When gaseous Rh(O)H⁺ (cation of: hydridooxorhodium) is calculated with ωB97M-V//ωB97X-D3(BJ), the 2S+1 (ground state) is 4. We ran optB88-vdW//rev-vdW-DF2 on cyclo[C(CHCH)CCHCHCH]* → cyclo[C(CHC)CCHCHCH]* + H* on Rh(211) (remark: not checked against measurements) and found that its ΔE_rxn (species adsorbed separately) is -0.02 eV. We ran transition-state theory on r2SCAN+rVV10 on trimethylaluminium adsorbed on a full inhibitor layer of bis(dimethylamino)dimethylsilane (bound by SiMe2(NMe2)2 → SiC6H17N2* + ½ H2; 1.9 per nm²) on clean Ru(0001) (lateral cell area 1.57 nm², under 10 Pa of gas) (remark: not checked against measurements; with estimated vibrations) and found that its log10 of the equilibrium fractional coverage by the intact molecule at 250 °C, ignoring reactions is -2.9. When a Zn atom (bonded to 4 O; 3.21 Å from the defect) at an O vacancy (charge +2; the missing O was bonded to 1 In, 1 Ga and 2 Zn; nearest metals Ga at 2.4 Å, In at 2.5 Å, Zn at 2.5 Å, Zn at 2.8 Å and Ga at 3.2 Å) in InGaZnO4 (amorphous, low density, 5.53 g/cm³) is calculated with LAK on r2SCAN geometries (remark: such values missed their lab check; a learned potential made the glass), the ⁶⁷Zn quadrupolar coupling constant C_Q is 38.4 MHz. When an ordered monolayer of the alkene C10H20 (Si-H* + R-CH=CH2 → Si-CH2CH2R*, R = octyl) on Si(100)-(2×1), with one H on each dimer atom (3.38 molecules per nm², 2 per cell) is calculated with BEEF-vdW on rev-vdW-DF2 geometries (remark: not checked against measurements), the energy of reaction per attached molecule starting from the unfunctionalised substrate and the gas (negative if downhill) is -1.58 eV. When the gas-phase reaction Cu(P(CH3)3)(acac) → Cu(acac) + P(CH3)3 (acac: acetylacetonate) is calculated with a collision-limit estimate on r2SCAN-D4//PBE0-D3(BJ) with Lindemann falloff (remark: not checked against measurements), the log10 of an upper bound on the rate constant in s⁻¹ at 300 °C, in 100 Pa of N2 is -0.6. When the Ti interstitial in zinc-blende SiC (q = +4, n_def = 1 × 10²⁰ cm⁻³, no scattering by free carriers) is calculated with r2SCAN + T-matrix and Boltzmann transport (remark: this method missed its lab check on dopants that give free carriers; the defect's scattering is probably a little low), the average defect scattering rate of 2 THz phonons from the force-constant difference alone is 0.14 ns⁻¹, the average defect scattering rate of 3 THz phonons from the force-constant difference alone is 0.82 ns⁻¹, the average defect scattering rate of 4 THz phonons from the force-constant difference alone is 3.1 ns⁻¹, the average defect scattering rate of 6 THz phonons from the force-constant difference alone is 23 ns⁻¹, the average defect scattering rate of 8 THz phonons from the force-constant difference alone is 180 ns⁻¹ and the average defect scattering rate of 12 THz phonons from the force-constant difference alone is 220 ns⁻¹. We ran r²SCAN on an O atom (bonded to 2 In and 1 Zn at 1.95 to 2.14 Å) in amorphous indium gallium zinc oxide with an atomic ratio of In:Ga:Zn = 5:1:6 (pristine structure from quench run 2) (remark: such values missed their lab check; a learned potential made the glass) and found that its ¹⁷O quadrupolar coupling constant C_Q is 4.72 MHz and its electric-field-gradient (EFG) asymmetry η is 0.71. When MoSi2-type Hf2Cu (I4/mmm) (r2SCAN structure) is calculated with r²SCAN, the specific Sharvin conductance, (001) plane is 0.331 ×10¹⁵ S/m², the specific Sharvin conductance, (100) plane is 0.453 ×10¹⁵ S/m², the specific Sharvin conductance, (110) plane is 0.439 ×10¹⁵ S/m², the specific Sharvin conductance, (101) plane is 0.443 ×10¹⁵ S/m² and the specific Sharvin conductance, (111) plane is 0.439 ×10¹⁵ S/m². We ran collision-limit rate theory on CCSD(T)//ωB97X-D3(BJ) on the gas-phase ligand exchange NbBr5 + AlI3 → NbBr4I + AlBrI2 (remark: not checked against measurements; no saddle was found, and the real rate may be far lower) and found that its upper bound on log10(k∞/cm³ molecule⁻¹ s⁻¹) at 100 °C is -9.8, its upper bound on log10(k∞/cm³ molecule⁻¹ s⁻¹) at 200 °C is -9.8, its upper bound on log10(k∞/cm³ molecule⁻¹ s⁻¹) at 300 °C is -9.8 and its upper bound on log10(k∞/cm³ molecule⁻¹ s⁻¹) at 400 °C is -9.7. When Ge at the coincidence interface of Mo(001) with TiN(001) (one solute atom per 0.79 nm², matched at 8:9 surface cells, rotated by 45°, TiN strained by -0.7% and -0.7%) is calculated with GGA-PBEsol (remark: not checked against measurements; an idealized interface, with no sites tried inside the TiN), the E_seg,min (from a bulk Mo substitutional site, negative if bound) is -1.77 eV. We ran GGA-PBEsol on wurtzite GaN with a Sc cation site fraction of 50% and every dopant column along c fully occupied (Ga24Sc24N48 periodic cell, no epitaxial constraint, relaxed lattice) and found that its lattice parameter a is 3.375 Å and its c is 5.121 Å.